Computed values

tetragonal Zr4Ru (100) surface in I4/m, 11.7 Å slab
functional: PET-OMAD-S (machine-learned potential)
surface energy: 2.00 J/m²

orthorhombic NbMoPt2Al4 in Pmm2, neutral Va_{Pt} center (next to 6 Al, 2 Mo, 2 Nb and 2 Pt), 32-atom simulation cell
functional: r2SCAN+SOC
electronic density of states near the Fermi level (within about 0.4 eV): 0.510 states/eV per atom

monoclinic Ta3NbMoS10 in Cm, Se_{S} center (site 7 of 10), 1-in-30 replacement
functional: rVV10
ΔE_sub: 0.65 eV

orthorhombic Zr4N3 in Cmmm
functional: DFT (PBEsol)
mean atomic volume: 13.5 Å³ per atom

trigonal TaSeTe in P3m1, 2D sheet, 2-layer slab
functional: HSE06+D3(BJ)
electronic density of states near the Fermi level (within about 0.2 eV): 0.557 states/eV per atom

Al3PAs2 in Imm2
functional: MACE-MPA-0+D3(BJ) (machine-learned potential)
Debye temperature from elastic constants: 404.0 K

SrRhO6I in P312, (11-20) surface, 10.4 Å film
functional: hybrid DFT (HSE06)
calculated direct band gap: 2.518 eV

monoclinic In2Al3PAs4 (010) surface in Cm, 8.2 Å slab
functional: hybrid DFT (HSE06)
valence band maximum below the vacuum level: 5.74 eV